Relaxed structures from a DFT study of P on Si's site next to a vacancy of Si in HfSiO4 (I41/amd)

They can include metastable forms, forms that only their symmetry keeps from distorting, and reference structures, such as a clean host or a free molecule. Many lattices were held, and may come from another functional. Learned potentials proposed many of the starting structures, and made any amorphous part.

A supercell with the defect (30 Hf, 120 O, 1 P and 28 Si atoms, net moment 1 μB), relaxed in HSE06:
179
Lattice="9.8718 3.2906 8.9562 3.2906 -9.8718 -8.9562 -3.2906 9.8718 -8.9562" pbc="T T T"
O -0.013 0.416 -16.78
Si -0.022 1.646 -15.714
O 1.213 -1.652 -15.277
O 1.19 1.643 -14.616
Hf 3.262 1.672 -14.214
O 3.295 -0.396 -13.802
O -0.006 3.723 -13.093
Si 3.303 -1.583 -12.699
Hf -0.004 1.64 -12.708
O 2.106 -4.96 -12.331
O 2.07 1.649 -12.292
O 4.491 1.65 -12.289
O 2.085 -1.619 -11.642
O 4.515 -1.62 -11.626
Si 3.293 -4.92 -11.211
Si 3.279 1.647 -11.202
Hf 0.006 4.907 -11.165
O 0.001 0.404 -10.798
O 6.58 0.429 -10.781
O -0.006 2.832 -10.791
O 6.547 2.843 -10.779
O 3.3 -6.103 -10.11
O 3.279 -3.698 -10.144
O 3.294 0.427 -10.129
O 3.281 2.851 -10.111
Hf 3.141 -8.164 -9.848
Hf 3.299 -1.642 -9.712
Si -0.001 1.613 -9.712
Si 6.574 1.641 -9.697
Hf 3.296 4.927 -9.707
O 1.226 -1.722 -9.353
O 5.375 -1.648 -9.297
O 5.323 4.943 -9.253
O -1.212 4.861 -9.226
O 1.203 4.851 -9.235
O 5.371 -4.912 -8.625
O 1.219 1.613 -8.642
O 5.369 1.63 -8.607
O 7.808 1.657 -8.636
O -1.229 8.22 -8.64
Hf 3.29 -4.939 -8.205
Si 6.588 -1.644 -8.215
Hf 3.28 1.652 -8.204
Si 6.511 4.939 -8.157
Si 0.002 4.845 -8.131
O 3.275 -6.992 -7.803
O 3.294 -2.855 -7.801
O 3.265 -0.434 -7.803
O 3.303 3.722 -7.783
O 3.262 6.156 -7.785
O 6.592 -2.856 -7.13
O 6.586 -0.432 -7.135
O 6.517 3.715 -7.089
O 0.007 6.137 -7.121
O 6.523 6.153 -7.079
O 0.001 3.691 -6.937
Hf 0.004 8.265 -6.755
Hf 6.586 -4.933 -6.718
Si 3.288 -1.645 -6.717
Hf 0.002 1.454 -6.715
Hf 6.556 1.645 -6.709
Si 3.284 4.939 -6.71
O 2.08 -4.931 -6.298
O 4.507 -4.924 -6.3
O 4.487 1.61 -6.298
O 8.657 1.633 -6.315
O 2.072 1.701 -6.318
O 2.07 8.243 -6.304
O 4.499 8.234 -6.306
O 8.644 4.927 -5.655
O 2.087 -1.652 -5.618
O 4.507 -1.635 -5.636
O 8.666 -1.626 -5.647
O 2.071 4.93 -5.619
O 4.491 4.959 -5.619
Si 3.293 -4.931 -5.217
Hf 6.59 -1.65 -5.235
Si 9.872 1.637 -5.235
Si 3.265 1.659 -5.215
Hf 6.576 4.942 -5.209
Hf 0.007 5.095 -5.211
Si 3.29 8.244 -5.224
O -0.017 0.39 -5.053
O 6.566 -6.141 -4.823
O 6.576 -3.72 -4.813
O 6.58 0.426 -4.819
O 6.579 2.855 -4.808
O 6.6 7.022 -4.786
O 0.006 7.075 -4.84
O 9.87 -3.71 -4.154
O 9.885 0.423 -4.157
O 9.872 2.855 -4.165
O 3.286 -3.718 -4.131
O 3.252 0.442 -4.13
O 3.403 2.87 -4.135
O 3.291 7.029 -4.144
O 3.294 9.457 -4.141
O 0.822 2.407 -3.836
Si 6.576 -4.934 -3.724
Hf 9.864 -1.67 -3.73
Hf 3.318 -1.647 -3.732
Si 6.596 1.638 -3.739
Hf 3.313 4.945 -3.729
Si 6.596 8.252 -3.725
O 1.18 -1.632 -3.252
O 5.364 -1.647 -3.325
O 7.787 -1.646 -3.326
O 5.379 4.949 -3.312
O 7.801 4.927 -3.316
O 1.214 4.996 -3.344
O 7.81 1.637 -2.67
O 1.241 1.887 -2.705
O 5.346 -4.938 -2.648
O 7.771 -4.94 -2.64
O 5.398 1.625 -2.64
O 5.381 8.231 -2.638
O 7.8 8.235 -2.617
Hf 9.88 1.626 -2.276
Hf 9.959 -4.938 -2.209
Si 6.578 -1.652 -2.239
Hf 3.357 1.656 -2.246
Si 6.592 4.927 -2.232
Hf 3.301 8.234 -2.246
O 3.289 -2.879 -1.814
O 9.864 -2.854 -1.828
O 9.893 -0.451 -1.849
O 3.298 -0.445 -1.844
O 3.303 3.741 -1.834
O 3.303 6.162 -1.828
O 6.58 10.359 -1.256
O 6.557 -2.86 -1.155
O 6.573 -0.437 -1.161
O 6.58 3.712 -1.158
O 6.587 6.144 -1.15
Si 3.287 -1.652 -0.754
Hf 6.589 8.189 -0.75
Si 9.873 -1.651 -0.745
Hf 6.586 1.636 -0.745
Si 3.298 4.948 -0.744
O 2.055 1.63 -0.44
O 8.655 1.56 -0.392
O 4.495 1.655 -0.337
O 4.515 8.235 -0.338
O 11.046 -4.934 -0.21
O 11.084 -1.655 0.34
O 4.492 -1.636 0.337
O 8.652 -1.646 0.328
O 4.511 4.939 0.338
O 8.65 4.906 0.316
Hf 6.588 -1.649 0.746
Si 9.878 1.536 0.663
Si 3.228 1.656 0.692
Hf 6.59 4.934 0.765
Hf 6.575 11.545 0.773
O 6.587 9.448 1.117
O 6.574 0.431 1.156
O 6.61 2.853 1.16
O 6.567 7.021 1.155
O 9.875 2.785 1.67
O 3.242 0.445 1.784
O 9.873 0.389 1.799
O 3.24 2.864 1.79
Si 6.572 1.64 2.244
Si 6.587 8.245 2.226
Hf 9.876 -1.646 2.269
O 7.808 4.991 2.649
O 5.382 4.918 2.656
O 7.774 1.629 3.34
O 5.342 1.652 3.305
O 7.805 8.254 3.307
Hf 9.863 1.757 3.641
Si 6.606 4.935 3.744
O 9.878 -0.41 4.159
O 6.584 3.708 4.804
Hf 6.538 1.669 5.237
O 8.688 1.669 5.719
O 8.576 4.932 6.479
P 9.874 1.669 6.695
O 9.917 2.83 7.705
